Computed values

crystal; symmetry; case; theory; remark; result
hexagonal Cu3In2Ge; P6/mmm, no. 191; -; OFR2; -; N(E) within ~0.2 eV of EF 0.374 states/eV per atom
trigonal TiZn2; P-3m1, no. 164; using the ScZn2 cell parameters; DFT-r2SCAN; -; "N(E) within ~0.2 eV of EF 0.656 states/eV per atom; Drude plasma energy ħω_p averaged over directions 2.891 eV; in-plane Drude plasma frequency 2.999 eV; c-axis unscreened plasma energy 2.663 eV; ⟨ρλ⟩ (orientational average) 17.59 10⁻¹⁶ Ω m²; ab-plane ρ × λ 16.27 10⁻¹⁶ Ω m²"
cubic Ti2PdAg; Fm-3m, no. 225; using the Sc2PdAg cell parameters; r²SCAN+rVV10; -; "N(E) within ~0.2 eV of EF 0.946 states/eV per atom; ⟨vF⟩ 3.344 10⁵ m/s; spin polarization near EF 25.33 %; maximum spin magnetic moment on a single atom 1.070 Bohr magnetons"
Y4InZn; P4/mmm; -; DFT (LDA); -; N(E) within ~0.2 eV of EF 1.144 states/eV per atom
orthorhombic Ti6O; Cmmm, no. 65; -; DFT-PBEsol; -; N(E) within ~0.2 eV of EF 0.752 states/eV per atom
CrMn2Pd; Fm-3m; -; OFR2; doubtful; "N(E) within ~0.2 eV of EF 0.816 states/eV per atom; ⟨vF⟩ 3.800 10⁵ m/s; spin polarization near EF -12.30 %; maximum spin magnetic moment on a single atom 3.677 Bohr magnetons"
tetragonal CaY2Pt3; P4/mmm, no. 123; using the CaSc2Pt3 cell parameters; DFT-HSE06; -; N(E) within ~0.2 eV of EF 0.381 states/eV per atom
cubic ScHfRuCu; F-43m, no. 216; -; HISS+SOC; -; "N(E) within ~0.2 eV of EF 0.384 states/eV per atom; ⟨vF⟩ 6.246 10⁵ m/s"
orthorhombic Mn4TlAl; Cmmm, no. 65; -; vdW-DF3-opt2; -; N(E) within ~0.2 eV of EF 0.994 states/eV per atom
tetragonal Ti2ZrVGe2; P-4m2, no. 115; -; DFT (LDA); -; N(E) within ~0.2 eV of EF 0.860 states/eV per atom
hexagonal Ti4RuAlC2; P-6m2, no. 187; -; DFT-HSE06; -; N(E) within ~0.2 eV of EF 0.466 states/eV per atom
hexagonal CePdAs; P63/mmc, no. 194; -; DFT (LDA); -; "N(E) within ~0.2 eV of EF 3.313 states/eV per atom; spin polarization near EF 76.31 %; maximum spin magnetic moment on a single atom 0.778 Bohr magnetons"
tetragonal MgAl; P4/mmm, no. 123; -; DFT-r2SCAN; -; "N(E) within ~0.2 eV of EF 0.377 states/eV per atom; ⟨vF⟩ 12.15 10⁵ m/s"
cubic Ta2WCu; Fm-3m, no. 225; -; DFT-PBEsol; -; "N(E) within ~0.2 eV of EF 0.842 states/eV per atom; ⟨vF⟩ 3.470 10⁵ m/s"
Ru2Al3; I4/mmm; -; PBEsol+SOC; -; N(E) within ~0.2 eV of EF 0.290 states/eV per atom
monoclinic KAgAsCl6; C2, no. 5; -; DFT-HSE06; doubtful: the average over energy may be far from the value at the Fermi level itself, and can even change the other way; N(E) within ~0.2 eV of EF 0.539 states/eV per atom